Computed values

r²SCANh run on InGa16Al15As32 (I-42m) finished: calculated band gap with spin-orbit coupling = 1.83 eV, density = 4.58 g/cm³, energy above competing phases = 6 meV/atom
hybrid DFT (HSE06) run on O72SbTa15Zn32 (P3) finished: calculated band gap with spin-orbit coupling = 4.74 eV